With r2SCAN, we obtain for an In atom (with a share of the trapped electrons; neighbours O at 2.14, 2.20, 2.30 and 2.36 Å; nearest metal In at 2.93 Å; 2.85 Å from the defect) at interstitial H (charge -1; as a hydroxyl; nearest metals Ga at 2.5 Å, In at 2.7 Å, In at 2.9 Å, In at 2.9 Å and Zn at 3.0 Å) in a-InGaZnO4 (remark: such values missed their lab check, which had only other elements; a learned potential made the glass; it may ionize in a larger cell; metals trap two of the electrons, and in HSE06 such forms are almost never as stable as charge +1; includes a lasting rearrangement of the glass) a quadrupole coupling C_Q of ¹¹⁵In of 150 MHz and a field-gradient asymmetry η of 0.57.